Pt4 Y3 [R3̄], point defect In_Pt (site 1 of 3), 1 in 16 | GGA-PBEsol | substitution energy 2.08 eV
Sn2CdSeTe2 [P3m1], P substituting for Se, 1 in 4 | r²SCAN | substitution energy 1.37 eV
chalcopyrite BeGeP₂, point defect Al_Be, 1 in 8 | r²SCAN (remark: doubtful: it includes the strain energy of another functional's geometry) | substitution energy 0.70 eV
2H-SiC [P63mc], Ge substituting for C, 1 in 18 | PET-OMat-S+D3(BJ) (machine-learned potential) | substitution energy 4.10 eV
Ga2 In1 P3 [P3m1], point defect Sn_Ga (site 1 of 2), 1 in 8 | SevenNet-0+D3(BJ) (machine-learned potential) | substitution energy 0.63 eV
C4 Ta3 Ti1 [Pm3̄m], point defect Mn_Ti, 1 in 4 | GGA-PBE | substitution energy 3.08 eV
ordered Ge₀.₂₅Si₀.₇₅ [P3m1], point defect As_Ge (next to 1 Ge and 3 Si), 1 in 9 | GGA-PBE | substitution energy 0.45 eV
Ga1 In1 O3 [R32], point defect Sn_In, 1 in 8 | WC (remark: doubtful: it includes the strain energy of another functional's geometry) | substitution energy 0.54 eV